Simulation summary

Task: estimate the HSE06 hybrid DFT result for a (10-10) film of Cu$_{3}$Ca$_{2}$ (ca. 11 Å thick, outermost calcium exchanged for strontium) (remark: doubtful).
Answer: average DOS within approximately ±0.2 eV of the Fermi level 0.493 states/eV per atom

Task: estimate the rev-vdW-DF2 result for the orthorhombic Ru$_{3}$TiSc$_{2}$Si$_{3}$(010) surface [Amm2] (11.6 Å slab).
Answer: average DOS within approximately ±0.2 eV of the Fermi level 0.646 states/eV per atom

Task: estimate the DFT (PBEsol) result for the B1 americium phosphide(110) surface (11.9 Å slab) (remark: doubtful).
Answer: average DOS within approximately ±0.2 eV of the Fermi level 1.420 states/eV per atom

Task: estimate the DFT (PBEsol) result for the rhombohedral Gd$_{2}$CCl(11$\bar{2}$0) surface [R$\bar{3}$m] (3.6 Å slab).
Answer: average DOS within approximately ±0.2 eV of the Fermi level 2.766 states/eV per atom, spin polarisation near the Fermi level -54.15 % and maximum local spin moment 6.825 Bohr magnetons

Task: estimate the HSE06 hybrid DFT result for the (110) surface of MgYPdAu [F-43m] (7.2 Å film).
Answer: average DOS within approximately ±0.2 eV of the Fermi level 0.510 states/eV per atom

Task: estimate the rVV10 result for a sheet of monoclinic Sn$_{3}$TaS$_{6}$Se$_{2}$ [Pm] (2-layer slab).
Answer: average DOS within approximately ±0.2 eV of the Fermi level 0.159 states/eV per atom

Q: What does WC give for the hexagonal InCu(10$\bar{1}$0) surface [P6/mmm] (15.3 Å slab) (remark: doubtful)?
A: The average DOS within approximately ±0.2 eV of the Fermi level is 0.376 states/eV per atom.

Task: estimate the r2SCAN meta-GGA result for the hexagonal FeMn$_{3}$Hf$_{2}$(10$\bar{1}$0) surface [P6$_{3}$/mmc] (12.5 Å slab).
Answer: average DOS within approximately ±0.2 eV of the Fermi level 0.807 states/eV per atom, spin polarisation near the Fermi level -33.95 % and maximum local spin moment 3.931 Bohr magnetons

Q: What does r²SCAN+SOC give for the tetragonal Pt$_{2}$Rh$_{5}$(001) surface [I4/mmm] (13.4 Å slab)?
A: The average DOS within approximately ±0.2 eV of the Fermi level is 1.298 states/eV per atom.

Task: estimate the DFT (PBEsol) result for the tetragonal Zr$_{6}$C$_{2}$N(101) surface [P4$_{2}$/mnm] (9.5 Å slab).
Answer: average DOS within approximately ±0.2 eV of the Fermi level 0.762 states/eV per atom

Q: What does r2SCAN meta-GGA give for the orthorhombic Cd$_{2}$Ba(110) surface [Imma] (4.4 Å slab) (remark: doubtful)?
A: The average DOS within approximately ±0.2 eV of the Fermi level is 0.448 states/eV per atom.

Q: What does DFT-LDA give for tetragonal CuNb$_{5}$ [P4/mmm]?
A: The average DOS within approximately ±0.2 eV of the Fermi level is 1.012 states/eV per atom.

Task: estimate the DFT (PBEsol) result for the monoclinic PtCaGe(001) surface [P2$_{1}$/c] (10.5 Å slab).
Answer: average DOS within approximately ±0.2 eV of the Fermi level 0.598 states/eV per atom

Task: estimate the DFT (PBEsol) result for the tetragonal PdCoSi(100) surface [P4/nmm] (10.5 Å slab).
Answer: average DOS within approximately ±0.2 eV of the Fermi level 0.841 states/eV per atom, spin polarisation near the Fermi level -41.29 % and maximum local spin moment 0.817 Bohr magnetons

Q: What does DFT (PBEsol) give for monoclinic Pd$_{6}$Pt$_{2}$Nb [C2/m]?
A: The average DOS within approximately ±0.2 eV of the Fermi level is 0.855 states/eV per atom, the arithmetic mean of the Voigt and Reuss shear moduli is 85.22 GPa, the isotropic Young's modulus in the Voigt–Reuss–Hill (VRH) scheme is 227.3 GPa, the Poisson's ratio from the Hill-averaged bulk and shear moduli is 0.334, the speed of sound (longitudinal, polycrystalline) is 4.949 km s⁻¹ and the speed of sound (shear waves, polycrystal) is 2.471 km s⁻¹.

Task: estimate the DFT-LDA result for the (100) surface of Hf3Si [I4/mmm] (8.2 Å film).
Answer: average DOS within approximately ±0.2 eV of the Fermi level 1.199 states/eV per atom